Simulation summary

crystal & symmetry & system & theory & remark & result \\
\hline
BaMg3La2 & P4/mmm & -4.5% uniaxial strain along [110], other dimensions held & PBEsol & - & lowest zone-centre optic mode frequency (negative when imaginary) 59.41 cm-1 \\
VSeCl & P21/m & - & LDA & doubtful: the result may owe much to the strain of another method's geometry & net magnetic moment μ 0.06 μB/atom \\
In4GaP3As2 & R3m & - & HSE06 & - & enthalpy of formation -0.34 eV/atom \\
YCuP & P-62m & on the lattice of YRuP & MS-PBEl & - & average DOS within approximately ±0.2 eV of the Fermi level 0.777 states/eV per atom \\
PrHI2 & P63/mmc & - & rVV10 & - & net magnetic moment μ 0.50 μB/atom \\
In2GaAl2P5 & I-4m2 & +0.75% shear strain between [110] and [001] & HSE06 & - & calculated electronic band gap 2.21 eV \\
Ba2RuRhGe2 & P-4m2 & - & PBEsol & - & B0 30 GPa \\
InSc3Ag2 & P4/mmm & - & r2SCAN & - & enthalpy of formation -0.38 eV/atom \\